* Ge_3≡Ge• plus OH near the Ge(001) interface with GeO2, 0.8 Å from interface 1 on the Ge side: DFT-HSE06 (remark: one site in one model; shallow levels aren't counted; a lower structure may be missing) single stable charge state over the full range of E_F in the Ge gap 0.00 e